Computed values

According to B3LYP-D4/C-PCM with 12 explicit outer waters, the water-solvated [Mg(HO₂)(OH)(H₂O)₄] complex (octahedral, singlet, ligand bound by 1 O, protonated at O; ligand, in any protonation state: peroxide) has an average Mg–O(ligand) bond length of 2.084 angstrom, an average Mg–O distance to the hydroxo ligands of 2.035 angstrom, an average Mg–OH₂ bond length of 2.131 angstrom, a hydrogen-bond number NHB (donor: solute, acceptor: outer waters) of 7 and a number of hydrogen bonds accepted from outer-sphere water molecules of 5.